First-principles data

We ran r2SCAN on Sn2GeN4 (space group Fd-3m) and found that its ρ is 7.22 g/cm³, its formation energy ΔE_cp relative to the most competing phases is 171 meV/atom and its E_coh per atom is 4.11 eV per atom.
We ran r2SCAN on KNa2VO4 (space group Pmn2_1) and found that its mean atomic volume is 15.5 Å³/atom.
We ran PBE on La4Ni3Zn5 (space group Pm) and found that its E_f is -0.37 eV per atom.
When NiNbF6 (space group P-1) is calculated with r2SCAN+U, the mean atomic volume is 13.3 Å³/atom.
When LaVO2N (space group Pna2_1) is calculated with r2SCAN, the calculated bandgap is 0.71 eV.
We ran LAK on ordered Sr1.5Ca1.5P2 (space group R32) and found that its E_f is -1.22 eV per atom.
We ran r2SCAN+U on Sr3MnFeO7 (space group I4mm) (remark: the magnetic order is undecided) and found that its maximum on-site magnetic moment is 3.44 Bohr magnetons, its J_s is 0.55 T, its absolute spin polarisation at the Fermi level is 100 % and its magnetic energy difference ΔE = E_other − E_FM (lowest-energy other order) is 3 meV per magnetic atom.
We ran HSE06 on KMgBr3 (space group Pm-3m) and found that its calculated minimum direct energy gap is 4.41 eV and its ρ is 3.34 g/cm³.
When Ti5V2Re (space group I4/mmm) is calculated with r2SCAN, the maximum on-site magnetic moment is 2.01 Bohr magnetons, the J_s is 0.00 T, the absolute spin polarisation at the Fermi level is 0.0 % and the magnetic energy difference ΔE = E_other − E_FM (lowest-energy other order) is -152 meV per magnetic atom.
We ran r2SCAN on KPd4S8 (space group P-1) and found that its ρ is 3.46 g/cm³, its formation energy ΔE_cp relative to the most competing phases is 75 meV/atom, its E_coh per atom is 3.57 eV per atom and its Fermi-level density of states is 0.33 per eV per atom.
When Gd2Cu7 (space group Cmcm) is calculated with PBE, the ρ is 8.90 g/cm³, the formation energy ΔE_cp relative to the most competing phases is 11 meV/atom, the E_coh per atom is 3.76 eV per atom and the Fermi-level density of states is 0.60 per eV per atom.
When Rb2CuTi2F12 (space group P2_1) is calculated with r2SCAN+U, the mean atomic volume is 14.8 Å³/atom.